First-principles data

Formula  Case  Theory  Remark  Result
Si(001)-(2×1):H with rebonded SB steps  reaction SnH4(g) + H* → SnH3* + H2(g) (exchange with a surface group; the two bonds swap partners) at a surface Si atom that is rebonded to a step, slab model with a 4.73 nm² lateral cell  HSE06-D3(BJ)//r2SCAN+rVV10  not checked against measurements; a lower path may exist  surface reaction barrier from the adsorbed reactant, E_act 2.21 eV; ETS relative to separated reactants 1.84 eV; reverse barrier height with respect to the products in their adsorbed state 2.48 eV; effective energy barrier including the desorption step (largest climb from any state to any later state) 2.21 eV
amorphous SiO2 surface with an F coverage of 4.1 nm⁻²  ligand transfer F* + AlCl(CH3)2 → CH3* + AlFCl(CH3), which hands CH3 to a top Si atom (originally bonded to 3 O and 1 F), periodic surface cell, 1.45 nm² in area  RPBE//r2SCAN+rVV10  r2SCAN+rVV10 missed its lab check on barriers; a higher saddle may lie on the way; one patch of a glass that a learned potential made  forward activation barrier starting from the adsorbed reactant 1.18 eV; transition state energy with respect to the separated reactants 1.32 eV; energy barrier of the back reaction from the adsorbed products 1.64 eV; overall activation barrier including product desorption (maximum energy increase from any state to a subsequent one) 1.32 eV
Si(001)-(2×1):H with rebonded SB steps  reaction H* + H* → H2(g) (recombinative desorption) at the two atoms of the upper terrace's last dimer (Ge-H and Ge-H), slab model with a 4.73 nm² lateral cell  HSE06-D3(BJ)//r2SCAN+rVV10 with a CCSD(T) cluster correction  r2SCAN+rVV10 missed its lab check on barriers  Ea 2.34 eV; reverse barrier height with respect to the products in their adsorbed state 0.92 eV
Cl/NH-terminated β-Si3N4(0001) (6.0 Cl/nm², 6.0 NH/nm²)  etch step (*N)2(*NH)SiCl + H2O(g) → (*N)2(*NH)Si(OH) + HCl(g) (H2O replacing Cl), simulation box with 1.50 nm² in-plane area  HSE06-D3(BJ)//r2SCAN+rVV10 with a CCSD(T) cluster correction  r2SCAN+rVV10 missed its lab check on barriers  E(TS) − E(adsorbed reactants) 1.52 eV; TS energy relative to isolated reactants 1.37 eV; energy barrier for the back reaction from the adsorbed product complex 1.86 eV; overall Ea (max. rise from any state to a later one, incl. desorption) 1.52 eV